Computed values

trigonal LaAlO₃ (lanthanum aluminate) (P3m1, No. 156) by PBE -> D_calc 5.124 g/cm³, average nearest-neighbor distance 2.045 Å, lattice parameter along the a axis 3.546 Å, length of lattice vector c 6.367 Å, average Al-site bond length (4 nearest neighbors) 1.985 Å [measured: LaAlO3 (pseudocubic perovskite, R-3c): density = 6.51 g/cm³ (single crystal, 298 K)]
rhombohedral Zn₂SSe (R3m, No. 160) by PBE+D3 (remark: doubtful: it includes the strain energy of another functional's geometry) -> total energy with respect to the P3m1 structure -1.06 meV/atom
tetragonal Hf₄NbN₅ (I4/mmm, No. 139), (001) biaxial strain, ε = +4.5% by RPBE -> computed VBM–CBM gap 0.00 eV
rhombohedral Sc₂InGaSe₆ (R3, No. 146) by SevenNet-l3i5 (machine-learned potential) -> volume 25.1 Å³ per atom
orthorhombic NbZr₂TiO₈ (C222, No. 21) by PBE (remark: doubtful) -> electronic density of states near the Fermi level (within about 0.4 eV) 0.310 states/eV per atom, spin polarisation near the Fermi level 38.15 %, largest on-site spin moment 0.305 Bohr magnetons
Ga2AlSb3 (P63mc) by PET-OMAD-S (machine-learned potential) -> formation energy -0.12 eV atom⁻¹
trigonal Zn₂Sc₂S₅ (P3̄m1, No. 164) by PBE+D3(BJ) -> softest optical mode frequency at q = 0 (negative if unstable) 48.61 cm^-1
orthorhombic Hf₂ZrTiO₈ (C222, No. 21) by LAK -> computed VBM–CBM gap 3.57 eV
hcp rhodium (P6₃/mmc, No. 194) by TPSS (remark: doubtful) -> mean carrier speed at the Fermi energy 3.657 10⁵ m/s
orthorhombic Y₂Ni₈GaAl (Cmmm, No. 65), (010) biaxial strain, ε = -0.5% by optB88-vdW -> computed VBM–CBM gap 0.00 eV
hcp titanium by LDA -> electronic density of states near the Fermi level (within about 0.2 eV) 1.074 states/eV per atom, mean carrier speed at the Fermi energy 2.729 10⁵ m/s
tetragonal InAlSb₂ (P4̄m2, No. 115), -1% uniaxial deformation along [100] by PBEsol -> softest optical mode frequency at q = 0 (negative if unstable) 45.61 cm^-1